Calculated properties

Crystal, Symmetry, System, Method, Remark, Result
TiMoS2Se2, P3m1, +1.5% uniaxial strain parallel to [11-20], DFT (LDA), -, "density of states within about 0.2 eV of the Fermi level 0.297 states/eV per atom; energy relative to the unstrained cell 1.960 meV/atom; uniaxial stress, positive in tension 2.235 GPa"
La2Ir3GaSi4, P-4m2, under an applied pressure of 1.5 GPa, DFT (PBEsol), -, density of states within about 0.2 eV of the Fermi level 0.634 states/eV per atom
TaRh3, P63/mmc, -, WC, -, density of states within about 0.2 eV of the Fermi level 0.666 states/eV per atom
Zr5Ni3, P4/mmm, -, DFT (r2SCAN), -, density of states within about 0.2 eV of the Fermi level 0.989 states/eV per atom
tetragonal dichromium boride, -, under an applied pressure of 4.5 GPa, LDA (VWN), -, density of states within about 0.2 eV of the Fermi level 0.882 states/eV per atom
HfTaSeTe3, Pm, -, EV93, -, density of states within about 0.2 eV of the Fermi level 0.457 states/eV per atom
CdAg3, P63/mmc, +1.5% biaxial strain in the (0001) plane, DFT (r2SCAN), -, "density of states within about 0.2 eV of the Fermi level 0.255 states/eV per atom; energy relative to the unstrained cell 2.608 meV/atom; mean in-plane stress, positive in tension 1.761 GPa"
MgScSi6, P4/mmm, -, DFT (LDA), -, density of states within about 0.2 eV of the Fermi level 0.359 states/eV per atom
Ni3Te2, Cmcm, -, DFT (PBEsol), -, density of states within about 0.2 eV of the Fermi level 0.674 states/eV per atom
Pd5Pt4, C2/m, in the Pd5Au4 lattice, DFT (r2SCAN), -, density of states within about 0.2 eV of the Fermi level 1.984 states/eV per atom
CrMo3C2N2, P-6m2, -, vdW-DF-cx, -, density of states within about 0.2 eV of the Fermi level 0.376 states/eV per atom
BiTe, Fm-3m, "+1.5% biaxial strain in the (001) plane, other dimensions held", hybrid DFT (HSE06), -, density of states within about 0.2 eV of the Fermi level 0.769 states/eV per atom; mean Fermi velocity 12.30 10⁵ m/s
MnBPb, P21/m, -, DFT (r2SCAN), -, density of states within about 0.2 eV of the Fermi level 0.397 states/eV per atom; spin polarisation near the Fermi level -4.69 %; largest spin moment on one atom 3.700 μB
Zr2S3Se, Fmm2, at 16 GPa, vdW-DF, -, density of states within about 0.2 eV of the Fermi level 0.419 states/eV per atom
L12 NbRu3, -, +2.4% uniaxial strain parallel to [110], DFT (LDA), -, density of states within about 0.2 eV of the Fermi level 1.173 states/eV per atom; mean Fermi velocity 4.542 10⁵ m/s
Ni3Tl2SeS, R3m, -, hybrid DFT (HSE06), -, density of states within about 0.2 eV of the Fermi level 0.198 states/eV per atom
LaYAl2, P4/mmm, -, DFT (r2SCAN), -, density of states within about 0.2 eV of the Fermi level 0.335 states/eV per atom; mean Fermi velocity 5.258 10⁵ m/s
Co3IrNi2, P2/m, -, MS1, -, density of states within about 0.2 eV of the Fermi level 0.867 states/eV per atom; spin polarisation near the Fermi level -47.36 %; largest spin moment on one atom 1.913 μB
Cr3Ru7, C2/m, -, hybrid DFT (HSE06), -, density of states within about 0.2 eV of the Fermi level 0.781 states/eV per atom
Ru2CuAl6, C2/m, +1.2% uniaxial strain along [100], vdW-DF-cx, -, "density of states within about 0.2 eV of the Fermi level 0.214 states/eV per atom; energy relative to the unstrained cell 1.188 meV/atom; uniaxial stress, positive in tension 2.269 GPa"
LuCo, Cmcm, -, MVS, -, density of states within about 0.2 eV of the Fermi level 0.913 states/eV per atom; mean Fermi velocity 1.835 10⁵ m/s
BaCo2O3, Cmmm, -, DFT (PBEsol), -, density of states within about 0.2 eV of the Fermi level 0.798 states/eV per atom; spin polarisation near the Fermi level -72.37 %; largest spin moment on one atom 1.174 μB
PtCu3Al4, Im-3m, -, WC, -, density of states within about 0.2 eV of the Fermi level 0.211 states/eV per atom
NdZnAl, P-62m, -, DFT (r2SCAN), doubtful, density of states within about 0.2 eV of the Fermi level 1.072 states/eV per atom